{"formula": "MgNi15Ge4", "sg": "P4/mmm", "xc": "r²SCAN", "remark": "the magnetic order is undecided", "largest atom-resolved magnetic moment [μ_B]": 0.51, "saturation magnetization [T]": 0.13, "unsigned degree of spin polarisation at E_F [%]": 62, "energy of the lowest non-ferromagnetic order relative to the ferromagnetic state [meV per magnetic atom]": 1}
{"formula": "Fr4MnCl6", "sg": "R-3c", "xc": "r²SCAN+U", "remark": "the magnetic order is undecided", "net magnetization [μB/atom]": 0.45}
{"formula": "MnB", "sg": "I4_1/amd", "xc": "r²SCAN", "E_form [eV/atom]": -0.46, "experiment": "MnB (orthorhombic, Pnma): formation enthalpy -75.3 kJ/mol (298.15 K)"}
{"formula": "Zn3AlSb3", "sg": "P3", "xc": "r²SCAN+rVV10", "net magnetization [μB/atom]": 0.00}
{"formula": "NiAl3SiN5", "sg": "P21", "xc": "r²SCAN", "remark": "the magnetic order is undecided", "largest atom-resolved magnetic moment [μ_B]": 1.52, "saturation magnetization [T]": 0.11, "energy of the lowest non-ferromagnetic order relative to the ferromagnetic state [meV per magnetic atom]": -15}
{"formula": "Mn2MoO6", "sg": "Cm", "xc": "r²SCAN+U", "net magnetization [μB/atom]": 0.89}
{"formula": "Cs9(CN)2I7", "sg": "Immm", "xc": "diffusion Monte Carlo on cohesion (with LDA's fixed nodes)", "E_coh (DMC) [eV/atom]": 3.50}
{"formula": "Ga3TiO6", "sg": "P-1", "xc": "r²SCAN+U", "calculated density [g/cm^3]": 5.38, "energy relative to the most stable decomposition products [meV/atom]": 27}
{"formula": "Tl2ZnSb2Te5", "sg": "P2_1/m", "xc": "a learned potential, on a structure that the potential relaxed and DFT didn't", "V_MLIP (MLIP-relaxed geometry, not DFT-relaxed) [Å³ per atom]": 31.77, "energy of formation ΔE_f from a machine-learned interatomic potential at the geometry optimized with that potential rather than DFT [eV/atom]": -0.247, "MLIP energy above competing phases (MLIP-relaxed structure, no DFT relaxation) [meV/atom]": 32}
{"formula": "Mo5P3", "sg": "P2_1/m", "xc": "r²SCAN+rVV10", "volume [Å³ per atom]": 14.3}
{"formula": "Cr2Ru3Al", "sg": "P-3m1", "case": "(10-11)-oriented surface", "xc": "PBEsol", "surface energy [J/m²]": 2.91}
{"formula": "BeWN2", "sg": "Pnnm", "case": "(010)-oriented surface", "xc": "r²SCAN", "surface energy [J/m²]": 1.57}
{"formula": "Y2Cr3Ge", "sg": "C2", "xc": "r²SCAN", "E_form [eV/atom]": -0.13}
{"formula": "LaWO5", "sg": "P2_1/c", "xc": "r²SCAN+rVV10", "calculated density [g/cm^3]": 7.62, "energy relative to the most stable decomposition products [meV/atom]": 102, "energy of cohesion [eV/atom]": 6.60}
{"formula": "HgSbSe", "sg": "R-3m", "xc": "r²SCAN+D4", "E_form [eV/atom]": -0.03}
{"formula": "Si3ON3Cl", "sg": "P2_1/c", "case": "nonmagnetic calculation", "xc": "r²SCAN+rVV10", "volume [Å³ per atom]": 14.9}